Simulation summary

When a C_Si⁰ center (site 1 of 6) in GeSi₆C₆Sn (Cm) (pure-element reservoirs, 28-atom supercell) is calculated with PET-MAD-S 1.6 (machine-learned potential), the E_f is 4.90 eV.
When a v_S⁰ center (site 2 of 8) in Hf₂ZrTiS₈ (P3m1) (pure-element reservoirs, 36-atom supercell) is calculated with rVV10 (remark: doubtful), the E_f is 4.04 eV.
We ran HSE06 on a Hᵢ⁰ center in RbTlC₂O₆ (R3̄) (pure-element reservoirs, 30-atom supercell) and found that its E_f is 0.11 eV.
We ran HSE06 on a Ga_Zn⁰ center in ZnGa₂O₄ (zinc gallium oxide) (Imma) (pure-element reservoirs, 28-atom supercell) (remark: doubtful: it includes the strain energy of another functional's geometry) and found that its E_f is 0.90 eV.
We ran OFR2 on a v_In⁰ center in Zr₆PtIn (Pm3̄) (pure-element reservoirs, 32-atom supercell) (remark: doubtful: it includes the strain energy of another functional's geometry) and found that its E_f is 3.92 eV.
When a Siᵢ⁰ center in Ba₂Pt₃ZnSi₄ (P4̄m2) (pure-element reservoirs, 30-atom supercell) is calculated with PBEsol (remark: doubtful), the E_f is 1.18 eV.
When a v_H⁰ center in Rb₂KTeH (P4/mmm) (pure-element reservoirs, 40-atom supercell) is calculated with HSE06 (remark: doubtful: it includes the strain energy of another functional's geometry), the E_f is 1.16 eV.
We ran PBEsol on a v_O⁰ center (next to 2 Ge) in SiGe₃N₄O₂ (P1) (pure-element reservoirs, 30-atom supercell) and found that its E_f is 3.17 eV.
When an Ir_S⁰ center (site 2 of 2) in CuIrS₂ (P2₁/m) (pure-element reservoirs, 32-atom supercell) is calculated with PET-OMat-S (machine-learned potential), the E_f is 3.62 eV.
When a v_Si⁰ center (next to 1 Ge, 1 Si and 2 Sn) in Sn₃Ge₃Si (Cm) (pure-element reservoirs, 42-atom supercell) is calculated with rev-vdW-DF2 (remark: doubtful: it includes the strain energy of another functional's geometry), the E_f is 0.95 eV.
When a Seᵢ⁰ center in MnCr₂Se₄ (P1̄) (pure-element reservoirs, 28-atom supercell) is calculated with PBEsol, the E_f is 2.79 eV.
When a Mg_Sn⁰ center (site 1 of 2) in MgSn₂HgSe₄ (P2/m) (pure-element reservoirs, 32-atom supercell) is calculated with PBEsol, the E_f is -1.55 eV.
We ran HSE06 on a v_Au⁰ center (site 4 of 4) in Au₉AgIn₂ (P4/mmm) (pure-element reservoirs, 24-atom supercell) (remark: doubtful: it includes the strain energy of another functional's geometry) and found that its E_f is 0.48 eV.
We ran r2SCAN on an Inᵢ⁰ center in InCoSb (F4̄3m) (pure-element reservoirs, 24-atom supercell) and found that its E_f is 2.80 eV.
We ran r2SCAN on a neutral Ag-on-Sb antisite in Au2AgInSb (P3m1) (30-atom cell, from the pure elements) and found that its E_f is 0.12 eV.
When a Caᵢ⁰ center in BaCaZnS₃ (Cmcm) (pure-element reservoirs, 36-atom supercell) is calculated with r2SCAN, the E_f is 1.83 eV.
We ran PBEsol on a Ta_Mo⁰ center (site 2 of 3) in TaNb₂Mo₃ (Pmma) (pure-element reservoirs, 24-atom supercell) and found that its E_f is 0.03 eV.
We ran PBEsol on a neutral Ga-on-Pt antisite (next to 4 Hf and 8 Pt) in HfPt6Ga (P4/mmm) (32-atom cell, from the pure elements) and found that its E_f is 0.22 eV.
We ran r2SCAN on a v_S⁰ center (next to 3 Mo) in WMo₃S₄Te₄ (Pmm2) (pure-element reservoirs, 24-atom supercell) (remark: doubtful: it includes the strain energy of another functional's geometry) and found that its E_f is 3.13 eV.
We ran MACE-MPA-0 (machine-learned potential) on a Va_Ni⁰ center (site 5 of 5) in VNi₁₄Ga (P4/mmm) (pure-element reservoirs, 32-atom supercell) and found that its E_f is 1.60 eV.
When a v_O⁰ center (site 2 of 5) in Y₆TaNbO₁₄ (C2/m) (pure-element reservoirs, 44-atom supercell) is calculated with SevenNet-l3i5 (machine-learned potential), the E_f is 5.07 eV.
When a v_S⁰ center in a sheet of ordered PtS₀.₅Te₁.₅ (pure-element reservoirs, 36-atom supercell) is calculated with r2SCAN, the E_f is 1.68 eV.
When a Nb_Hf⁰ center (site 3 of 3) in Hf₃Nb₃TiC₇ (Cm) (pure-element reservoirs, 42-atom supercell) is calculated with HSE06 (remark: doubtful: it includes the strain energy of another functional's geometry), the E_f is 0.77 eV.
When a v_Si⁰ center (site 1 of 2) in Ti₂Si₃ (Fmmm) (silicon-rich, 30 atoms/cell) is calculated with r2SCAN, the E_f is 1.82 eV.